Computed values

- dissociation of adsorbed AlH(CH3)2 into adsorbed Al(CH3)2 and H on Al/Co-terminated CoAl(110) with 6.6 preadsorbed Cl atoms per nm², periodic surface cell of 0.91 square nanometres: harmonic transition-state theory on optB88-vdW//rev-vdW-DF2 (remark: the same calculation in rev-vdW-DF2 missed its lab check on clean surfaces' barriers) log10(kf/s⁻¹) at 200 °C 10.6, log10(kf/s⁻¹) at 300 °C 11.0, log10(kf/s⁻¹) at 400 °C 11.3, lg(k_rev/s⁻¹) at 300 °C, site-normalised, unit coverages 8.1, log₁₀ of the reaction probability per gas-surface collision at 300 °C, without blocking by the layer 0.0
- HI(ads) → H(ads) + I(ads) over Ir(111) at 7.8 nm⁻² CO precoverage, periodic surface cell of 1.03 square nanometres: harmonic transition-state theory on rev-vdW-DF2 (remark: this method missed its lab check on clean surfaces' barriers; the layer rearranges into a higher form than its reference, and a lower one may exist; an adsorbed state may be short-lived; the saddle is mainly another motion than the bond's breaking) log10(kf/s⁻¹) at 200 °C 12.2, log10(kf/s⁻¹) at 300 °C 12.3, log10(kf/s⁻¹) at 400 °C 12.3
- CH3CHCH2* → CH3CCH2* + H* on Si/Ti-terminated Ti5Si3(0001): harmonic transition-state theory on optB88-vdW//rev-vdW-DF2 (remark: the same calculation in rev-vdW-DF2 missed its lab check on barriers; the program warned about an electronic state) log10(kf/s⁻¹) at 200 °C 5.8, log10(kf/s⁻¹) at 300 °C 7.0, log10(kf/s⁻¹) at 400 °C 7.9, lg(k_rev/s⁻¹) at 300 °C, site-normalised, unit coverages -3.3, log10 of the reactive uptake coefficient per gas-surface collision at T = 300 °C 0.0
- the reaction RuCl2(CO)3* → RuCl(CO)3* + Cl* on Ru(0001) precovered with 7.9 NH per nm², 1.02 nm² cell: harmonic transition-state theory on r2SCAN+rVV10//rev-vdW-DF2 (remark: the same calculation in rev-vdW-DF2 missed its lab check on clean surfaces' barriers; the layer rearranges into a higher form than its reference, and a lower one may exist; the barrier may be too high, as the path starts above the reactants' lowest state; may be too fast, as any rise to the separated fragments isn't counted) log10(kf/s⁻¹) at 200 °C 4.9, log10(kf/s⁻¹) at 300 °C 6.4, log10(kf/s⁻¹) at 400 °C 7.4
- Ta(CH3)2(NH)Cl* → Ta(CH3)2Cl* + NH* on the N-terminated ε-TaN(10-11) surface: harmonic transition-state theory on r2SCAN+rVV10//rev-vdW-DF2 (remark: the same calculation in rev-vdW-DF2 missed its lab check on barriers) log10(kf/s⁻¹) at 200 °C 4.2, log10(kf/s⁻¹) at 300 °C 5.7, log10(kf/s⁻¹) at 400 °C 6.7, lg(k_rev/s⁻¹) at 300 °C, site-normalised, unit coverages 8.0
- reaction Ni(CH3CH(CH3)NCHCHNC(CH3)CH3)* → Ni* + CH3CH(CH3)NCHCHNC(CH3)CH3* on Ni/Si-terminated NiSi(010) (axes b < a < c): harmonic transition-state theory on rev-vdW-DF2 (remark: this method missed its lab check on barriers; only an estimate, as no saddle converged) log10(kf/s⁻¹) at 200 °C 1.8, log10(kf/s⁻¹) at 300 °C 3.8, log10(kf/s⁻¹) at 400 °C 5.2, lg(k_rev/s⁻¹) at 300 °C, site-normalised, unit coverages 2.5
- CH3CH2OH* → CH3CHOH* + H* on Mo(110) precovered with 2.9 (CH3)3CN/nm², periodic surface cell of 1.75 square nanometres: harmonic transition-state theory on rev-vdW-DF2 (remark: this method missed its lab check on clean surfaces' barriers) log10(kf/s⁻¹) at 200 °C 5.8, log10(kf/s⁻¹) at 300 °C 6.9, log10(kf/s⁻¹) at 400 °C 7.7, lg(k_rev/s⁻¹) at 300 °C, site-normalised, unit coverages 2.6
- the reaction SiH3N(CH3)2* → SiH2N(CH3)2* + H* on Si-terminated Mo3Si(110) precovered with 7.4 Br per nm², 1.35 nm² cell: harmonic transition-state theory on RPBE//rev-vdW-DF2 (remark: getting through the layer probably has a higher barrier; may be too fast, as any rise to the separated fragments isn't counted; the reactant is unbound in this method, so this means little) log10(kf/s⁻¹) at 200 °C -14.8, log10(kf/s⁻¹) at 300 °C -10.6, log10(kf/s⁻¹) at 400 °C -7.7
- Si2H6* → SiH3SiH2* + H* step on PtSi(011) with Si termination, axes b < a < c, and 5.1 F per nm² preadsorbed, periodic surface cell of 1.58 square nanometres: harmonic transition-state theory on optB88-vdW//rev-vdW-DF2 (remark: the same calculation in rev-vdW-DF2 missed its lab check on clean surfaces' barriers; it may split as it lands) log10(kf/s⁻¹) at 200 °C 7.9, log10(kf/s⁻¹) at 300 °C 8.7, log10(kf/s⁻¹) at 400 °C 9.2
- reaction Al(CH3)2Cl* + RuF5* → Al(CH3)2ClF* + RuF4* on the Al/Ru-terminated RuAl(110) surface: harmonic transition-state theory on RPBE//rev-vdW-DF2 (remark: the path may rise further; only an estimate, as no saddle converged; further bonds break past the saddle) base-10 logarithm of the per-site forward rate constant in s⁻¹ at 200 °C and unit coverages 9.8, base-10 logarithm of the per-site forward rate constant in s⁻¹ at 300 °C and unit coverages 10.1, base-10 logarithm of the per-site forward rate constant in s⁻¹ at 400 °C and unit coverages 10.4
- reaction H2* → 2 H* on Al-terminated Al3Ta(110) precovered with 15.8 Ta per nm², periodic surface cell of 1.4 square nanometres: harmonic transition-state theory on optB88-vdW//rev-vdW-DF2 (remark: the same calculation in rev-vdW-DF2 missed its lab check on clean surfaces' barriers; an adsorbed state may be short-lived; it may split as it lands) log10(kf/s⁻¹) at 200 °C 12.6, log10(kf/s⁻¹) at 300 °C 12.6, log10(kf/s⁻¹) at 400 °C 12.5
- the reaction Si2H6* → SiH3SiH2* + H* on Si-terminated TaSi2(10-12) precovered with 7.9 Br per nm², 1.53 nm² cell: harmonic transition-state theory on rev-vdW-DF2 (remark: this method missed its lab check on clean surfaces' barriers; the surface itself rearranges; it may split as it lands; the layer has a lower arrangement that the search missed; the saddle has no imaginary mode on a rigid slab; the layer rearranges into a higher form than its reference, and a lower one may exist; may include a further rebuilding of the surface; DFT didn't follow the whole path) log10(kf/s⁻¹) at 200 °C -0.5, log10(kf/s⁻¹) at 300 °C 1.4, log10(kf/s⁻¹) at 400 °C 2.7
- AlH2* → AlH* + H* on the Al-terminated D0₂₃ ZrAl3(110) surface: harmonic transition-state theory on optB88-vdW//rev-vdW-DF2 (remark: the same calculation in rev-vdW-DF2 missed its lab check on barriers) log10(kf/s⁻¹) at 200 °C 10.9, log10(kf/s⁻¹) at 300 °C 11.4, log10(kf/s⁻¹) at 400 °C 11.7, lg(k_rev/s⁻¹) at 300 °C, site-normalised, unit coverages 11.6
- the reaction SiHCl3* → SiHCl2* + Cl* on Rh(100): harmonic transition-state theory on optB88-vdW//rev-vdW-DF2 (remark: the same calculation in rev-vdW-DF2 missed its lab check on barriers; it probably has a faster way to split; further bonds break past the saddle) log10(kf/s⁻¹) at 200 °C 10.9, log10(kf/s⁻¹) at 300 °C 11.1, log10(kf/s⁻¹) at 400 °C 11.3, lg(k_rev/s⁻¹) at 300 °C, site-normalised, unit coverages -5.1, log10 of the reactive uptake coefficient per gas-surface collision at T = 300 °C -0.1
- CHN(CH)CH2CH2N* → CHN(CH)CH2CHN* + H* on Co/Si-terminated CoSi2(110): harmonic transition-state theory on r2SCAN+rVV10//rev-vdW-DF2 (remark: the same calculation in rev-vdW-DF2 missed its lab check on barriers) log10(kf/s⁻¹) at 200 °C -0.5, log10(kf/s⁻¹) at 300 °C 1.9, log10(kf/s⁻¹) at 400 °C 3.6, lg(k_rev/s⁻¹) at 300 °C, site-normalised, unit coverages 8.2
- the reaction cyclo[CH2CH2CH2CH2CH2CH2CHCH]* → cyclo[CH2CH2CH2CHCH2CH2CHCH]* + H* on Al/Cu-terminated θ-CuAl2(101): harmonic transition-state theory on RPBE//rev-vdW-DF2 (remark: the reactant is unbound in this method, so this means little) log10(kf/s⁻¹) at 200 °C -5.7, log10(kf/s⁻¹) at 300 °C -2.5, log10(kf/s⁻¹) at 400 °C -0.2